Simulation summary

At the r2SCAN level, a (111)-oriented α-Sn surface (space group Fd-3m) (hydrogen-terminated film, 11.3 Å thick) shows an ionization potential of 4.70 eV.
At the vdW-DF-C09 level, the (10-10) surface of MgSn2Br6 (space group P-31m) (6.1 Å film) shows an ionization potential of 5.86 eV.
At the PBEsol level, a (11-20)-oriented GaAl2PAs2 surface (space group P3m1) (d_slab = 4.0 Å) shows an ionization potential of 5.61 eV.
At the PBEsol+D3(BJ) level, a (11-20)-oriented CuPt-ordered Ga2PAs surface (space group R3m) (d_slab = 3.9 Å) shows an ionization potential of 5.30 eV.